Simulation summary

r2SCAN predicts that tetragonal TaRe2 [I4/mmm] has a total magnetic moment per atom of 0.00 μ_B/atom.
r2SCAN predicts that tetragonal Cs2Mg2RhSb3O12 [P-4] has a total magnetic moment per atom of 0.00 μ_B/atom.
r2SCAN+rVV10 predicts that Cu3Sn4I [R-3m] has a total magnetic moment per atom of 0.00 μ_B/atom.
r2SCAN predicts that monoclinic Na2Mg2NiGa4Al18Ti2O41 [Cm] has a total magnetic moment per atom of 0.00 μ_B/atom.
HSEsol predicts that monoclinic BiCu16Hg8Si7Te31I [Cm] has a total magnetic moment per atom of 0.00 μ_B/atom.
r2SCAN+U predicts that orthorhombic NiTi2O5 [Cmcm] has a total magnetic moment per atom of 0.00 μ_B/atom.
HSE06 gives hexagonal KScO2 [P63/mmc] a total magnetic moment per atom of 0.00 μ_B/atom.
r2SCAN+rVV10 gives InGaTe2 [Pbca] a total magnetic moment per atom of 0.00 μ_B/atom.
r2SCAN+U predicts that orthorhombic Ga2Mo3O12 (gallium molybdate) [Pbcn] has a total magnetic moment per atom of 0.00 μ_B/atom.
r2SCAN gives orthorhombic ReAsS [Pmn21] a total magnetic moment per atom of 0.00 μ_B/atom.
r2SCAN+rVV10 gives cubic NaZn3GaS5 [P213] a total magnetic moment per atom of 0.00 μ_B/atom.
r2SCAN+rVV10 gives CsY3Sb2Te2 [R-3m] a total magnetic moment per atom of 0.00 μ_B/atom.
r2SCAN predicts that tetragonal Fe8Co11Ge4 [P-42m] has a total magnetic moment per atom of 1.78 μ_B/atom.
r2SCAN gives tetragonal RbNbO3 (rubidium niobate) [P4mm] a total magnetic moment per atom of 0.00 μ_B/atom.
r2SCAN predicts that tetragonal Ti2IrGa2 [I4/mmm] has a total magnetic moment per atom of 0.00 μ_B/atom.
r2SCAN+U gives orthorhombic Al2WO6 [Pbcn] a total magnetic moment per atom of 0.00 μ_B/atom.